First-principles data

Crystal	Symmetry	Functional	Remark	Result
Ba2SmZrO6	C2/m	GGA-PBEsol	doubtful: the gap is so narrow that the bands may be inverted	hole mass (harmonic mean over directions) 5.528 m_e
AgSbF4	P4/mmm, No. 123	TASK	doubtful	hole mass (harmonic mean over directions) 7.471 m_e
CaGeTeSe	P2/m, No. 10	r²SCAN	-	hole mass (harmonic mean over directions) 0.479 m_e; highest zone-centre vibration of the computed cell 231.7 cm⁻¹
CaSb2S3O	Cm	r²SCAN	-	hole mass (harmonic mean over directions) 1.408 m_e